Calculated properties

r²SCAN gives CaMgAl2Si2N6 (space group Pc) a calculated direct band gap of 4.55 eV.